Calculated properties

clean In0.5Ga0.5As(110), surface Ga atom (bonded to 3 As, and to N of the adsorbate; 0.6 Å below the adsorbate-free surface's top heavy atom) beside intact adsorbed N2H4, surface concentration Γ = 0.69 nm⁻² by HSE06 ΔSCF on r2SCAN+rVV10 geometries (remark: its lab check passed, but had no case like this; the alloy is an ordered stand-in) → core-level Ga 2p3/2 binding-energy shift (relative to the substrate's own line) -0.02 eV
(010)-oriented β-Ga2O3 with a hydroxylated surface (terminal OH: 5.8 × 10¹⁴ cm⁻², bridging OH: 5.8 × 10¹⁴ cm⁻²), surface Ga atom (bonded to 5 O, and to F of the adsorbate; 1.9 Å below the adsorbate-free surface's top heavy atom; Ga-O 1.88 to 2.07 Å, Ga-adsorbate F 2.14 Å) beside intact adsorbed MoF6, surface concentration Γ = 0.73 nm⁻² by HSE06 ΔSCF on r2SCAN+rVV10 geometries (remark: its lab check passed, but had no case like this; at best metastable, as a reacted form is lower; a bond of the surface opens) → core-level Ga 2p3/2 binding-energy shift (relative to the substrate's own line) 0.10 eV
clean GaN(10-10), surface Ga atom (bonded to 3 N, and to Cl of the adsorbate; 0.1 Å below the adsorbate-free surface's top heavy atom; one of 2 alike) beside intact adsorbed HfCl4, surface concentration Γ = 1.01 nm⁻² by HSE06 ΔSCF on r2SCAN+rVV10 geometries (remark: its lab check passed, but had no case like this) → core-level Ga 2p3/2 binding-energy shift (relative to the substrate's own line) 1.06 eV